DFT results

MN15-L run on cubic potassium hexabromoosmate (K2OsBr6) [Fm-3m, no. 225] finished: net spin moment = 0.2 μB per atom
WC run on Ti2Nb2AgCu5 [P4mm] finished: net spin moment = 0.0 μB per atom